Within r²SCAN, Ca$_{2}$Pt$_{3}$Ge$_{5}$ in Cmc2$_{1}$, orthorhombic is found to have a states at the Fermi level per eV per atom of its element (Ca 3d) of 0.20, a states at the Fermi level per eV per atom of its element (Pt 5d) of 0.18, a states at the Fermi level per eV per atom of its element (Ge 4s) of 0.052 and a states at the Fermi level per eV per atom of its element (Ge 4p) of 0.27.
Within r²SCAN, DyErO$_{2}$Te in P2$_{1}$/m, monoclinic (remark: 4f levels left out) is found to have an energy above hull of 0.0 meV/atom, a density of 8.16 g/cm³ and a formation energy with spin-orbit coupling of -3.299 eV/atom.
Within r²SCAN, YHf3Fe8 in R3m is found to have a field gradient Vzz (Y) of -0.20 ×10²¹ V/m² and a field gradient's asymmetry (Y) of 0.00.
Within r²SCAN+rVV10, C$_{6}$H$_{5}$IN$_{2}$O$_{2}$ in P$\bar{1}$, triclinic is found to have a nearest neighbours (H–N) of 1.01 Å, a nearest neighbours (C–H) of 1.08 Å, a nearest neighbours (O–N) of 1.23 Å, a nearest neighbours (C–N) of 1.37 Å, a nearest neighbours (C–C) of 1.39 Å and a nearest neighbours (C–I) of 2.10 Å.